First-principles data

crystal  symmetry  theory  result
YScMg2  #123  DFT-r2SCAN  elastic stiffness constant C11 56.1 GPa; elastic stiffness constant C12 45.6 GPa; elastic stiffness constant C13 44.0 GPa; elastic stiffness constant C33 54.9 GPa; elastic stiffness constant C44 50.0 GPa; elastic stiffness constant C66 52.4 GPa
ScHfGaGe3  #38  DFT-r2SCAN  elastic stiffness constant C11 206 GPa; elastic stiffness constant C12 86.7 GPa; elastic stiffness constant C13 50.1 GPa; elastic stiffness constant C22 191 GPa; elastic stiffness constant C23 58.9 GPa; elastic stiffness constant C33 141 GPa